DFT results

1. monolayer PtS$_2$ stacked on monolayer WSi$_2$N$_4$: r2SCAN+rVV10 binding energy 18.1 meV/Å², spacing 3.32 Å, interface dipole 0.146 eV
2. Mo0.25W0.75S2 on WSSe: r2SCAN+rVV10 binding energy 18.0 meV/Å², spacing 3.50 Å, interface dipole 0.0643 eV
3. monolayer MgCl$_2$ stacked on monolayer Sb$_2$Te$_3$: r2SCAN+rVV10 binding energy 10.1 meV/Å², spacing 3.67 Å, interface dipole -0.0871 eV
4. monolayer W$_{0.75}$Mo$_{0.25}$Se$_2$ stacked on monolayer HfSe$_2$: r2SCAN+rVV10 binding energy 15.7 meV/Å², spacing 3.49 Å, interface dipole -0.0808 eV
5. monolayer MgPSe$_3$ stacked on monolayer In2Se3-oct: r2SCAN+rVV10 binding energy 12.2 meV/Å², spacing 3.56 Å, interface dipole -0.0903 eV
6. monolayer MoSeTe stacked on monolayer W$_{0.75}$Mo$_{0.25}$S$_2$: r2SCAN+rVV10 binding energy 17.6 meV/Å², spacing 3.65 Å, interface dipole -0.0870 eV
7. monolayer WS$_2$ stacked on monolayer MoSSe: r2SCAN+rVV10 binding energy 17.8 meV/Å², spacing 3.50 Å, interface dipole 0.0284 eV
8. monolayer ZrNI stacked on monolayer WSSe: r2SCAN+rVV10 binding energy 16.3 meV/Å², spacing 3.69 Å, interface dipole -0.0532 eV